Calculated properties

When BaCd$_2$P$_2$ (space group P$\bar{3}$m1) is calculated with PET-OMat-S (machine-learned potential), the elastic stiffness constant C$_{44}$ is 27.70 GPa.

We ran PET-OMAD-S (machine-learned potential) on RuFe$_3$C$_4$ (space group R3) ((11$\bar{2}$0)-plane biaxial strain: -0.75%) and found that its E$_{strain}$ is 1.575 meV atom⁻¹ and its ⟨σ$_∥$⟩ (tension positive) is -3.893 GPa.

We ran HSE06 on MgSn$_3$Zn$_2$O$_6$ (space group P4mm) (lattice fixed to that of CdSn$_3$Zn$_2$O$_6$) and found that its calculated band gap E$_g$ is 0.8 eV.

When KYIrO$_4$ (space group I4mm) is calculated with r²SCAN, the net magnetic moment μ is 0.1 μB/atom.

We ran LDA on SrMgGe (space group F$\bar{4}$3m) and found that its K$_0$ is 42 GPa.

When Mn2RhPd (space group P4/mmm) is calculated with PET-OMat-S (machine-learned potential) (remark: not the ground state), the enthalpy of formation is -0.2 eV per atom.

We ran PBE+D3(BJ) on Bi2SeTe2 (space group R3m) and found that its wavenumber of the lowest-lying optical phonon at the Brillouin zone centre (negative if imaginary) is 42.85 1/cm.

We ran r²SCAN on Mn2GeO4 (space group P212121) and found that its net magnetic moment μ is 0.0 μB/atom.